First-principles data

r2SCAN+rVV10 run on Sr-doped monoclinic Hf₀.₂₅Zr₀.₇₅O₂ (P21/c) with Sr on 6.25% of cation sites and charge-compensating vacancies on 3.12% of O sites, fully relaxed Zr₂₃Hf₇Sr₂O₆₂ supercell, one special quasi-random structure (remark: not checked against measurements) finished: shortest edge of the pseudocubic cell = 5.122 Å, middle edge of the pseudocubic cell = 5.257 Å, longest edge of the pseudocubic cell = 5.294 Å
r2SCAN run on wurtzite gallium nitride (space group P6₃mc, hexagonal), Ga-site Be adjacent to N-site P, charge 0, Cs symmetry, local vibrational mode: the 3rd highest of 6, mostly of atoms other than the defect's Be, in a phonon gap finished: share of the mode's kinetic energy (on a P 2.22 Å from the defect's Be) = 0.55, share of the mode's kinetic energy (on a nearby Ga, the higher in share of 2 such) = 0.10, share of the mode's kinetic energy (on an N 1.74 Å from the defect's Be) = 0.08, share of the mode's kinetic energy (on a nearby Ga, the lower in share of 2 such) = 0.07, share of the mode's kinetic energy (on an N 1.73 Å from the defect's Be) = 0.05, share of the mode's kinetic energy (on the defect's Be) = 0.05
HSE06 run on ordered Hf₀.₅Zr₀.₅O₂ (space group Pc, monoclinic), Hf-site La adjacent to the O vacancy, polar orthorhombic phase, Hf and Zr in alternate (001) planes, charge -2, spin 1/2, on the O site with 2 Hf and 1 Zr at a mean 2.11 Å, about C1 symmetry, nucleus: O with 2 Hf at 2.12 to 2.23 Å and 2 Zr at 2.17 to 2.19 Å, 2.19 Å from the atom with the most spin finished: net p spin on the atom (in its PAW sphere) = 0.016 electrons
r2SCAN run on Co interstitial in a-Zn₂SiO₄, charge state +2, averaged over the lowest-energy site in each cell (remark: this method missed its lab check; a learned potential made the glass) finished: distance from Co to its nearest atom = 1.97 Å
RPBE on r2SCAN geometries run on diniobium nitride (space group P-31m, trigonal), vacancy-mediated migration of Ta, substitutional on the Nb site, paired with V_Nb (remark: not checked against measurements) finished: solute-vacancy binding energy (positive if they attract) = 0.03 eV
harmonic transition-state theory on optB88-vdW//rev-vdW-DF2 run on Ru(C2H5)Cp(CO)2* → Ru(CH3CH)Cp(CO)2* + H* on Ru(10-15) with 8.9 co-adsorbed NH per nm², periodic surface cell of 1.69 square nanometres (remark: the same calculation in rev-vdW-DF2 missed its lab check on clean surfaces' barriers; may be too fast, as any rise to the separated fragments isn't counted) finished: log10 of the forward rate constant in s⁻¹ (200 °C) = 11.5, log10 of the forward rate constant in s⁻¹ (300 °C) = 11.7, log10 of the forward rate constant in s⁻¹ (400 °C) = 11.9, log10 of the reaction probability per collision from the gas (300 °C, if the layer doesn't block it) = 0.0
HSE06//r2SCAN+rVV10 run on adsorbed Mg monomer on fully Cl-capped Si(111) (one Cl per topmost Si) (remark: the same calculation in r2SCAN+rVV10 missed its lab check on barriers; the adatom is metastable, as it's lower once it enters or rearranges the surface; the program warned about an electronic state) finished: hopping diffusion barrier in the easiest direction = 0.351 eV
B3LYP-D4/C-PCM run on TS3 (aq.) of F⁻ etching of the Si-N bond in cluster SiF₃-NHSiF₃ modelling Si3N4, 3 further explicit waters, etchant at 1 mol/L, associative path; at this point: 3 H transfers finished: Si-N distance (bond to the leaving group) = 1.910 Å, magnitude of the imaginary frequency = 545 cm-1
r2SCAN+rVV10 run on bare (100)-oriented copper surface, surface Cu atom (bonded to 8 Cu, and to Cl and Si of the adsorbate; 0.1 Å above the adsorbate-free surface's top heavy atom; one of 2 alike) beside reacted SiHCl3 (split into Cl2HSi (on Cu) and Cl (on Cu)), at a coverage of 0.99/nm² (remark: other products may be lower) finished: shortest bond length Cu-Cu = 2.48 Å, longest bond length Cu-Cu = 2.65 Å, bond length Cu-Cl (to the adsorbate) = 2.49 Å, bond length Cu-Si (to the adsorbate) = 2.68 Å
transition-state theory on rev-vdW-DF2 on r2SCAN+rVV10 geometries run on Si₄₀O₇₀ model of amorphous SiOₓ with x = 1.75, one triplet O2 molecule (remark: not checked against measurements; the glass is a bond-switching model; the search can miss sites where the gas takes an electron or reacts; uncertain by an order of magnitude or more; a real film may be far more permeable) finished: log10 of the permeability in mol/(m s Pa) (dilute gas, 200 °C, median over 5 cells) = -24.6, log10 of the permeability in mol/(m s Pa) (dilute gas, 400 °C, median over 5 cells) = -21.7, log10 of the permeability in mol/(m s Pa) (dilute gas, 900 °C, median over 5 cells) = -18.7
LC-ωPBE-D3(BJ)/SMD//B3LYP-D4 run on Si nitride Si-N scission by H₂SO₄ (Si(NHSiH₃)₃-NH₂ cluster, aqueous phase), microsolvated by 3 additional H2O, c(preassociated etchant) = 1 mol/L, competing associative path, not the lowest path found (remark: this method missed its lab check; rough, as a constrained structure stands in for a saddle; ωB97M-V's Si-N barriers are far below those from measured etch rates) finished: Gibbs energy barrier at 25 °C (largest rise from the reactants or any minimum reached first) = 74.4 kJ/mol
r2SCAN run on 4H-silicon carbide, C-site Be, 4H polytype, charge +2, on the C site with 4 Si at 1.89 Å, atom: C with 1 Be at 1.84 Å and 4 Si at 1.89 to 1.93 Å, 1.8 Å from the defect finished: Bader charge of C (ground state) = -2.89 e, change in the Bader charge of C (from the perfect crystal) = -0.16 e
RPBE//rev-vdW-DF2 run on reaction Si2H6* → 2 SiH3* on Si-terminated PtSi(011) (axes b < a < c) precovered with 15.8 Si per nm², periodic surface cell of 1.58 square nanometres (remark: the search may have missed a lower arrangement of the layer) finished: energy of the transition state relative to the gas-phase reactant = 1.37 eV, energy of the transition state less that on the clean surface, both relative to the gas = 0.42 eV
r2SCAN + T-matrix and Boltzmann transport run on zinc telluride (space group F-43m, cubic), Zn-site Si, neutral, off-site Si, vacancy–interstitial-like, defect concentration 1×10²⁰ cm⁻³, 300 K, RTA (remark: this method missed its lab check) finished: phonon frequency (below which 50% of the heat is carried) = 0.88 THz, phonon mean free path (below which 50% of the heat is carried) = 360 nm
r2SCAN run on amorphous indium gallium oxide with an atomic In:Ga ratio of 1:1, In atom (neighbours O at 2.08, 2.13, 2.18, 2.26 and 2.30 Å; H at 1.84 Å; nearest metal Ga at 3.09 Å; 1.84 Å from the defect) at an O vacancy holding one H (charge -1; as H on metal; the missing O was bonded to 1 In and 2 Ga; nearest metals Ga at 1.6 Å, Ga at 1.6 Å, In at 2.3 Å, In at 3.4 Å and Ga at 3.6 Å) (remark: such values missed their lab check, which had only other elements; a learned potential made the glass; metals trap two of the electrons, and in HSE06 such forms are almost never as stable as charge +1) finished: quadrupole coupling C_Q of ¹¹⁵In = -111 MHz, field-gradient asymmetry η = 0.39
r2SCAN run on amorphous oxide with a metal composition of In:Ga:Zn = 1:4:1, Zn atom (bonded to 5 O; 2.64 Å from the defect) at interstitial H (charge +1; as a hydroxyl; nearest metals Ga at 2.3 Å, Ga at 2.4 Å, Zn at 2.5 Å, Zn at 2.6 Å and Ga at 3.1 Å) (remark: not checked against measurements; a learned potential made the glass; without the cell's charged background, about 0.2 eV higher per unit of positive charge; with the core hole its sign may differ) finished: initial-state Zn 1s binding-energy shift (relative to its element's mean in the defect-free film) = 0.44 eV, initial-state Zn 1s binding-energy shift (relative to the same atom without the defect) = 0.45 eV
binary-encounter-Bethe (BEB) theory on G0W0 levels//ωB97X-D3(BJ) run on gaseous SbH2(SMe), name: dihydrido(methanethiolato)antimony (remark: not checked against measurements) finished: electron-impact ionization rate coefficient (Maxwellian electrons, kT = 2 eV) = 6.3e-16 m³/s, electron-impact ionization rate coefficient (Maxwellian electrons, kT = 3 eV) = 4.4e-15 m³/s, electron-impact ionization rate coefficient (Maxwellian electrons, kT = 5 eV) = 2.5e-14 m³/s, electron-impact ionization rate coefficient (Maxwellian electrons, kT = 10 eV) = 1.1e-13 m³/s
r2SCAN+rVV10 run on hydroxylated α-phase Al₂O₃(0001) at 15.3 bridging OH per nm², reaction O-H* + ZrI4 → O-ZrI3* + HI (first ligand exchange), computational cell spanning 1.37 nm^2 finished: H-I distance at the transition state (a bond that the reaction forms) = 1.79 Å, Zr-O distance at the transition state (a bond that the reaction forms) = 2.05 Å, O-H distance at the transition state (a bond that the reaction breaks) = 1.51 Å, Zr-I distance at the transition state (a bond that the reaction breaks) = 3.65 Å, lower bound on the transition state's imaginary frequency = 478 cm-1
HSE06 ΔSCF on r2SCAN geometries run on zinc-blende gallium phosphide, P-site Cl, charge 0, atom: P with 4 Ga at 2.37 to 2.66 Å, 3.7 Å from the defect (remark: such values missed their lab check, which had only other elements; one k-point can split like atoms by about 0.3 eV) finished: core-level P 2p binding-energy shift (relative to the perfect crystal) = -0.12 eV
ωB97M-V/SMD//B3LYP-D4 run on aqueous-phase F⁻ attack that cleaves the Si–N bond of the SiN_x model cluster Si(OH)₃-NHSiH₃, 6 additional explicit H₂O, etchant at 1 mol L⁻¹, associative reaction path (remark: this method missed its lab check) finished: Gibbs energy of the product complex relative to the separated reactants (25 °C) = -12.8 kJ/mol
r2SCAN run on InP (space group F-43m), ordered alloy with Bi on 1 of 8 P sites, neutral In8P7Bi cell of symmetry F-43m, in tension along [111], other stresses relaxed finished: transverse strain (along [1-10], at 15% tensile strain) = -2.1 %, transverse strain (along [1-10], at 16.2% tensile strain) = -2.1 %, transverse strain (along [1-10], at 17.5% tensile strain) = -2.0 %
HSE06//r2SCAN+rVV10 run on initially bare GaAs(110), after adsorbing 3.0 F per nm², removal of one surface atom as GaF(g), 1.35 nm² cell (remark: not checked against measurements; a rebuilt layer, which a real surface needn't reach; an upper bound) finished: removal energy (at the easiest site found, with any ligands taken from the surface) = 2.27 eV
HSE06 on r2SCAN+rVV10 geometries run on yttrium and hydrogen co-doped monoclinic HfO₂ (P21/c) with cation-site and anion-site dopant fractions of 3.12% and 1.56% respectively, fully relaxed Hf₃₁YO₆₃H supercell, one special quasi-random structure (remark: not checked against measurements) finished: calculated band gap (counting any defect levels) = 5.75 eV
DD-PBE0 + transition-state theory with r2SCAN prefactors run on H atom trapped in an O vacancy in amorphous In-Ga-Sn-Zn oxide (In:Ga:Sn:Zn = 2:1:1:2), average over sites (remark: a learned potential made the glass; not checked against measurements) finished: log10 of the lowest-barrier hop's rate per second (charge +1, H moves among the metals, at 100 °C) = -6.6, log10 of the lowest-barrier hop's rate per second (charge +1, H moves among the metals, at 250 °C) = -0.8, log10 of the lowest-barrier hop's rate per second (charge +1, H moves among the metals, at 400 °C) = 2.5
r2SCAN run on amorphous In-Ga oxide (In:Ga = 1:2), Ga atom (bonded to 4 O; 3.83 Å from the defect) at an O vacancy holding one H (charge +1; as H on metal; the missing O was bonded to 1 In and 2 Ga; nearest metals Ga at 1.9 Å, In at 2.3 Å, Ga at 2.5 Å, Ga at 2.8 Å and Ga at 3.5 Å) (remark: not checked against measurements; a learned potential made the glass; without the cell's charged background, about 0.2 eV higher per unit of positive charge; with the core hole its sign may differ) finished: initial-state Ga 1s binding-energy shift (relative to its element's mean in the defect-free film) = 0.04 eV, initial-state Ga 1s binding-energy shift (relative to the same atom without the defect) = 0.10 eV
r2SCAN with HSE06 band edges run on Al₇BN₈ (space group Cm, monoclinic), B-site Ir, ordered phase of the alloy (remark: spin-orbit coupling matters here, and is left out; less sure for a partly filled d or f shell; the host's gap may be too narrow) finished: transition level above valence band (-1/-2) = 3.95 eV, transition level below conduction band (-1/-2) = 1.14 eV, transition level above valence band (-2/-3) = 4.51 eV, transition level below conduction band (-2/-3) = 0.58 eV
r2SCAN run on amorphous oxide with a metal composition of In:Ga:Zn = 1:2:1, Zn atom (bonded to 4 O; 2.83 Å from the defect) at interstitial H (charge -1; as a hydroxyl; nearest metals Zn at 2.3 Å, Zn at 2.4 Å, Ga at 2.6 Å, Zn at 2.8 Å and Ga at 3.1 Å) (remark: such values missed their lab check; a learned potential made the glass; metals trap two of the electrons, and in HSE06 such forms are almost never as stable as charge +1) finished: quadrupole coupling C_Q of ⁶⁷Zn = 20.2 MHz, field-gradient asymmetry η = 0.30
harmonic transition-state theory on RPBE//rev-vdW-DF2 run on surface reaction Ni(tmeda)Cl₂(a) + B(a) → Ni(tmeda)Cl(a) + BCl(a) on a Ni(111) slab, tmeda: tetramethylethylenediamine (remark: the path may rise further; only an estimate, as no saddle converged) finished: log10 of the forward rate constant in s⁻¹ (200 °C, per site at unit coverages) = 7.0, log10 of the forward rate constant in s⁻¹ (300 °C, per site at unit coverages) = 7.8, log10 of the forward rate constant in s⁻¹ (400 °C, per site at unit coverages) = 8.4, log10 of the backward rate constant in s⁻¹ (300 °C, per site at unit coverages) = -8.1
HSE06 run on Al-substituted polar orthorhombic Hf₀.₂₅Zr₀.₇₅O₂ with Al on 6.25% of cation sites and 1.56% of the O sites vacant to compensate it, fully relaxed Zr₂₃Hf₇Al₂O₆₃ supercell, one special quasi-random structure (remark: not checked against measurements) finished: Hill bulk modulus = 192 GPa, Hill shear modulus = 87 GPa
harmonic transition-state theory on r2SCAN+rVV10//rev-vdW-DF2 run on reaction H₂O(a) + Cl(a) → HCl(a) + OH(a) on Ni/Si-terminated (010) NiSi (axis setting b < a < c) (remark: the same calculation in rev-vdW-DF2 missed its lab check on barriers) finished: log10 of the forward rate constant in s⁻¹ (200 °C, per site at unit coverages) = 8.6, log10 of the forward rate constant in s⁻¹ (300 °C, per site at unit coverages) = 9.3, log10 of the forward rate constant in s⁻¹ (400 °C, per site at unit coverages) = 9.8, log10 of the backward rate constant in s⁻¹ (300 °C, per site at unit coverages) = 12.3
RPBE//rev-vdW-DF2 run on Si₂H₆ on Mo(321) with 7.2 preadsorbed Cl atoms per nm², periodic surface cell of 1.11 square nanometres (remark: the same calculation in rev-vdW-DF2 missed its lab check on clean surfaces; the layer rearranges into a higher form than its reference, and a lower one may exist; an adsorbed state may be short-lived; it may split as it lands) finished: adsorption energy (negative if bound) = 0.74 eV, change in adsorption energy from the clean surface (positive if weaker) = 2.61 eV
LAK on r2SCAN geometries run on amorphous oxide with a metal composition of In:Ga:Zn = 1:3:2, O atom (bonded to 2 In and 2 Ga; 3.18 Å from the defect) at an O vacancy holding one H (charge +1; as H on metal; the missing O was bonded to 2 Ga and 1 Zn; nearest metals Ga at 1.8 Å, Ga at 1.9 Å, Zn at 2.2 Å, Ga at 2.9 Å and Zn at 3.4 Å) (remark: such values missed their lab check; a learned potential made the glass) finished: quadrupole coupling C_Q of ¹⁷O = -3.29 MHz